[PBEsol] Mg2IrZn2(0 0 1) surface in C2/c, No. 15, 9.9 Å slab: surface energy σ = 1.30 J/m²
[PBEsol] Mg9In2Sn in P4/mmm, Cd substituting for Mg (site 1 of 4), 1 in 36: density of states N(E) averaged over approximately E_F ± 0.4 eV = 0.399 states/eV per atom
[HSE06] Sc5SbSe5, (100) film, slab thickness of about 12 Å, indexed in the ordered cell, Sc atoms nearest the surface replaced with Bi: EA = 3.56 eV
[HSE06] RuOsTe2Se2 in C2, No. 5 (remark: doubtful: it includes the strain energy of another functional's geometry): mixing enthalpy with respect to P2/m OsTeSe and P2/m RuTeSe = 0.132 meV per atom
[PBEsol] Y2RhAl4Ge2(1 0 0) surface in I4/mmm, No. 139, 6.2 Å slab: density of states N(E) averaged over approximately E_F ± 0.2 eV = 0.491 states/eV per atom
[PET-OMAD-S (machine-learned potential)] Ag2AsSe3(0 1 0) surface in Imm2, No. 44, 12.0 Å slab: surface energy σ = 0.19 J/m²
[r2SCAN+SOC] MoP(1 1 0) surface in I41md, No. 109, 5.6 Å slab: vacuum work function = 4.44 eV
[r2SCAN+SOC] Ca2PtP(0 1 0) surface in Amm2, No. 38, 6.4 Å slab: vacuum work function = 3.54 eV
[r2SCAN+D3(BJ)-ATM] Ca2Sc2AlSe6 in C2/m, No. 12: density of states N(E) averaged over approximately E_F ± 0.4 eV = 0.352 states/eV per atom, mixing enthalpy with respect to C2/m Ca2Sc3Se6 and C2/m Ca2Al3Se6 = 5.878 meV per atom
[MEAM (force field)] Fe2Al3(0 0 1) surface in I4/mmm, No. 139, 7.1 Å slab: surface energy σ = 1.31 J/m²
[HSE06] NdTlSe2 in R-3m (remark: not the ground state; doubtful): calculated bandgap energy = 1.82 eV
[r2SCAN+SOC] Zr3IrRhAuZn3 in P3, neutral Rh-on-Zr antisite, 27-atom cell, from the pure elements (remark: doubtful: it includes the strain energy of another functional's geometry): defect formation enthalpy ΔH_f = 1.75 eV
[PET-OMat-S (machine-learned potential)] Sc4TiAs5 in I4/m: wavenumber of the lowest-lying optical phonon at the Brillouin zone centre (negative if imaginary) = 105.8 cm^-1
[r2SCAN+SOC] SrRuGe3 in P63/mmc, neutral Ge interstitial, 30-atom cell, from the pure elements (remark: doubtful: it includes the strain energy of another functional's geometry): defect formation enthalpy ΔH_f = 3.20 eV
[PBEsol] Mn2Fe5Co in I4mm, (100) surface, 7.9 Å film: average distance from each atom to its closest neighbor = 2.376 Å, z_max − z_min of the slab's atomic positions = 5.944 Å, shortest interatomic contact = 2.337 Å
[PBEsol+U] Hg2Zn3S3Se2 in R3m, No. 160: calculated E_gap (HOMO-LUMO) = 0.000 eV